Calculated properties

| Crystal | Space group | Case | Method | Result |
|---|---|---|---|---|
| BN | P-6m2 | nanosheet, 5 ML | r²SCAN+rVV10 | directional harmonic mean hole mass ⟨1/mh*⟩⁻¹ 2.592 m_e |
| KAlGeO4 | P6_3 | - | DFT-PBE | directional harmonic mean hole mass ⟨1/mh*⟩⁻¹ 2.377 m_e; maximum zone-centre phonon frequency ω_max of the modelled cell 971.4 1/cm |